Calculated properties

With DFT (r2SCAN), we obtain for an O atom (bonded to 2 In and 1 Ga; 2.67 Å from the defect) at an O vacancy holding one H (charge +1; as H on metal; the missing O was bonded to 1 In, 2 Ga and 1 Zn; nearest metals Ga at 1.8 Å, Zn at 2.1 Å, In at 2.3 Å, Ga at 2.3 Å and Ga at 3.4 Å) in a-InGaZnO4 (remark: not checked against measurements; a learned potential made the glass; without the cell's charged background, about 0.2 eV higher per unit of positive charge; with the core hole its sign may differ) an initial-state O 1s binding-energy shift (relative to its element's mean in the defect-free film) of -0.22 eV and an initial-state O 1s binding-energy shift (relative to the same atom without the defect) of -0.07 eV.